Computed values

formula, symmetry, system, method, remark, result
hexagonal Ca₂Mg₂CuP₃, P6₃/mmc, holes, r²SCAN + SOC, "The undoped crystal's own electrons and holes change the coefficient by 10 μV/K or more up to 10¹⁹ per cm³ at 900 K, and the second set's often at heavier doping and lower temperature too. Those values hang on the gap, and on giving electrons and holes the same relaxation time. r2SCAN usually makes a gap too narrow. HSE06 gives these bands a gap of 1.15 eV", Seebeck coefficient at 900 K (doping 1e+18 per cm³) 184 μV/K; Seebeck coefficient at 900 K (doping 1e+19 per cm³) 391 μV/K; Seebeck coefficient at 900 K (doping 1e+20 per cm³) 213 μV/K; Seebeck coefficient at 900 K (doping 1e+21 per cm³) 45 μV/K
AgNO3, R3m, electrons, HSE06 + SOC, -, Seebeck coefficient at 900 K (doping 1e+18 per cm³) -664 μV/K; Seebeck coefficient at 900 K (doping 1e+19 per cm³) -466 μV/K; Seebeck coefficient at 900 K (doping 1e+20 per cm³) -272 μV/K; Seebeck coefficient at 900 K (doping 1e+21 per cm³) -111 μV/K
orthorhombic YAsS, Pnma, holes, HSE06 + SOC, -, Seebeck coefficient at 900 K (doping 1e+18 per cm³) -61 μV/K; Seebeck coefficient at 900 K (doping 1e+19 per cm³) -27 μV/K; Seebeck coefficient at 900 K (doping 1e+20 per cm³) 80 μV/K
Ba2InSbS5, Cmc21, electrons, HSE06 + SOC, -, Seebeck coefficient at 900 K (doping 1e+18 per cm³) -675 μV/K; Seebeck coefficient at 900 K (doping 1e+19 per cm³) -476 μV/K; Seebeck coefficient at 900 K (doping 1e+20 per cm³) -279 μV/K; Seebeck coefficient at 900 K (doping 1e+21 per cm³) -88 μV/K
rhombohedral HgTiO₃, R3̄c, conduction electrons, r²SCAN + SOC, -, Seebeck coefficient at 900 K (doping 1e+18 per cm³) -580 μV/K; Seebeck coefficient at 900 K (doping 1e+19 per cm³) -384 μV/K; Seebeck coefficient at 900 K (doping 1e+20 per cm³) -208 μV/K; Seebeck coefficient at 900 K (doping 1e+21 per cm³) -140 μV/K
rhombohedral SrSn₂As₂, R3̄m, conduction electrons, r²SCAN + SOC, "The undoped crystal's own electrons and holes change the coefficient by 10 μV/K or more up to 10¹⁹ per cm³ at 300 K, up to 10²⁰ at 600 K and up to 10²⁰ at 900 K, and the second set's often at heavier doping and lower temperature too. Those values hang on the gap, and on giving electrons and holes the same relaxation time. r2SCAN usually makes a gap too narrow. HSE06 gives these bands a gap of 0.03 eV", Seebeck coefficient at 900 K (doping 1e+18 per cm³) -73 μV/K; Seebeck coefficient at 900 K (doping 1e+19 per cm³) -88 μV/K; Seebeck coefficient at 900 K (doping 1e+20 per cm³) -175 μV/K; Seebeck coefficient at 900 K (doping 1e+21 per cm³) -100 μV/K
orthorhombic YSi₃N₅, P2₁2₁2₁, holes, r²SCAN + SOC, "The holes are so heavy that they may hop rather than move in bands, which the calculation assumes", Seebeck coefficient at 900 K (doping 1e+18 per cm³) 813 μV/K; Seebeck coefficient at 900 K (doping 1e+19 per cm³) 614 μV/K; Seebeck coefficient at 900 K (doping 1e+20 per cm³) 416 μV/K; Seebeck coefficient at 900 K (doping 1e+21 per cm³) 217 μV/K
orthorhombic ZnSeO₄, Cmcm, conduction electrons, r²SCAN + SOC, -, Seebeck coefficient at 900 K (doping 1e+18 per cm³) -518 μV/K; Seebeck coefficient at 900 K (doping 1e+19 per cm³) -322 μV/K; Seebeck coefficient at 900 K (doping 1e+20 per cm³) -143 μV/K
rhombohedral ordered ZnSe₀.₇₅S₀.₂₅, R3m, conduction electrons, r²SCAN + SOC, -, Seebeck coefficient at 900 K (doping 1e+18 per cm³) -397 μV/K; Seebeck coefficient at 900 K (doping 1e+19 per cm³) -209 μV/K; Seebeck coefficient at 900 K (doping 1e+20 per cm³) -72 μV/K
hexagonal Al(IO₃)₃, P6₃, holes, HSE06 + SOC, "The holes are so heavy that they may hop rather than move in bands, which the calculation assumes", Seebeck coefficient at 900 K (doping 1e+18 per cm³) 824 μV/K; Seebeck coefficient at 900 K (doping 1e+19 per cm³) 626 μV/K; Seebeck coefficient at 900 K (doping 1e+20 per cm³) 427 μV/K; Seebeck coefficient at 900 K (doping 1e+21 per cm³) 231 μV/K
ZrO2, Pca21, holes, HSE06 + SOC, -, Seebeck coefficient at 900 K (doping 1e+18 per cm³) 820 μV/K; Seebeck coefficient at 900 K (doping 1e+19 per cm³) 622 μV/K; Seebeck coefficient at 900 K (doping 1e+20 per cm³) 425 μV/K; Seebeck coefficient at 900 K (doping 1e+21 per cm³) 238 μV/K
hexagonal LaBr₃, -, holes, HSE06 + SOC, -, Seebeck coefficient at 900 K (doping 1e+18 per cm³) 750 μV/K; Seebeck coefficient at 900 K (doping 1e+19 per cm³) 552 μV/K; Seebeck coefficient at 900 K (doping 1e+20 per cm³) 354 μV/K; Seebeck coefficient at 900 K (doping 1e+21 per cm³) 165 μV/K